With ωB97X-D3(BJ), we obtain for gaseous CH2FCF2 (name: 1,1,2-trifluoroethyl radical) a Hirshfeld spin population ρ_s of the C center without bonds to H of 0.65 and a CH2 group Hirshfeld spin population of 0.08.
With ωB97X-D3(BJ), we obtain for gaseous tBuCl⁺ (doublet, cation of: tert-butyl chloride) (remark: the ion is at best metastable) a Hirshfeld spin population ρ_s of the C center without bonds to H of 0.13 and a Hirshfeld spin density on Cl of 0.52.
With ωB97X-D3(BJ), we obtain for gaseous NtBu⁻ (doublet, anion of: tert-butylnitrene) a Hirshfeld spin population ρ_s of the C center without bonds to H of 0.06 and a Hirshfeld spin density on N of 0.83.